First-principles data

1. LiMg3Pd4Sb4 (P-43m): r2SCAN meta-GGA least plasma energy over polarisations 6.21 eV, share of sunlight that a flat surface absorbs 30 %, plasmonic quality −ε1/ε2 at 633 nm 3.43, reflectance at 633 nm 82 %, transmittance of daylight through a film 10 nm thick 84 %
2. Ta3N4 (Pm-3m), wavelength: 633, thickness: 10: GGA-PBEsol least plasma energy over polarisations 7.69 eV, width of the clear window above the lowest plasmon 0.00 eV, reflectance at 633 nm 17 %, plasmonic quality −ε1/ε2 at 633 nm 0.00, lightness L* 66, redness a* -13
3. CoReB (Pnma), wavelength: 450, thickness: 10: GGA-PBEsol least plasma energy over polarisations 2.16 eV, reflectance at 450 nm 56 %, plasmonic quality −ε1/ε2 at 450 nm 0.05, lightness L* 83, redness a* 1, yellowness b* 6
4. Cu6NaSe4 (R-3m): r²SCAN+rVV10 least plasma energy over polarisations 0.68 eV, share of sunlight that a flat surface absorbs 70 %, plasmonic quality −ε1/ε2 at 633 nm 0.00, reflectance at 633 nm 30 %